First-principles data

With HSE06 hybrid DFT, we obtain for monoclinic ordered CdS0.75Se0.25 (0 1 0) (C2/m) (thickness t = 5.8 Å) a work function φ of 5.11 eV.
With r2SCAN+D3(BJ), we obtain for the point defect Se_{S} (site 2 of 3) in monoclinic arsenic pentasulfide (C2/c) (1/20 substitution) a calculated widest gap in the density of states around EF of 1.493 eV and a calculated gap between the highest occupied and lowest unoccupied levels of 1.493 eV. Experimentally, undoped As2S5 (amorphous) has an optical gap of 2.2 eV (optical absorption edge).
With DFT (PBEsol), we obtain for the (11-20) facet of rhombohedral VMo2C2 (vanadium molybdenum carbide) (R-3m) (thickness t = 8.9 Å) a surface formation energy of 3.27 J/m².
With HSE06 hybrid DFT, we obtain for monoclinic Rh-Pt-Bi compound RhPt2Bi4 (C2/m) a N(E) within ~0.4 eV of EF of 0.393 states/eV per atom.
Calculations on rhombohedral Ni-Cu compound NiCu3 (11-20) (R-3m) (thickness t = 5.0 Å) with DFT (PBEsol) yield a N(E) within ~0.2 eV of EF of 0.784 states/eV per atom, a spin polarisation near the Fermi level of -42.08 % and a largest single-site spin moment (m_max) of 0.414 μ_B.
Calculations on the point defect Se_{C} (next to 3 Hf and 3 Ti) in trigonal TiHf2C2N (P3m1) (1/8 substitution) with r2SCAN meta-GGA yield an energy of substitution of 1.78 eV.
With HISS, we obtain for the neutral point defect V_{Pt} in trigonal Pt-Ni-Cu-Al compound PtNiCuAl3 (P3m1) (supercell of 36 atoms) a N(E) within ~0.4 eV of EF of 0.190 states/eV per atom.
Calculations on monoclinic ordered Zr0.5Ti1.5VC3 (1 1 0) (C2/m) (thickness t = 8.7 Å) with GAM yield a work function φ of 3.79 eV.
Calculations on a film, in (010) orientation, of Ti-Mo compound TiMo3 (slab thickness ca. 9 Å, Miller indices {110} in the underlying cubic lattice, Ta substitution at the outermost Ti positions) with DFT (PBEsol) yield a work function φ of 4.69 eV.
Calculations on Br substituting for S (site 3 of 3) in Cd6S5Se (P2/m) (1 in 10) with AM05 yield a calculated gap between the highest occupied and lowest unoccupied levels of 0.000 eV.
With r2SCAN meta-GGA, we obtain for the (11-20) surface of LaNbSi3 (P63/mmc) (6.2 Å film) a N(E) within ~0.2 eV of EF of 0.596 states/eV per atom.
With DFT (PBEsol), we obtain for tetragonal Sc-Ni-Ag compound ScNi2Ag (P4/mmm) a N(E) within ~0.4 eV of EF of 0.405 states/eV per atom.
Calculations on trigonal Hf2Zr2VS10 (hafnium zirconium vanadium sulfide) (P3m1) with r2SCAN+D3(BJ) yield a largest single-site spin moment (m_max) of 1.352 μ_B.
With HSE06 hybrid DFT, we obtain for cubic ordered LaIn0.5Ga0.5 (1 1 0) (Fm-3m) (thickness t = 8.1 Å) a N(E) within ~0.2 eV of EF of 0.975 states/eV per atom.
Calculations on the point defect In_{Ag} in monoclinic Ag-Cu-Au-Sn compound AgCuAu2Sn2 (C2/m) (1/6 substitution) with OFR2 (remark: doubtful: it includes the strain energy of another functional's geometry) yield an energy of substitution of 0.14 eV.
With DFT (PBEsol), we obtain for cubic Hf-Au-Zn compound HfAu2Zn (1 1 0) (Fm-3m) (thickness t = 9.2 Å) a N(E) within ~0.2 eV of EF of 0.580 states/eV per atom.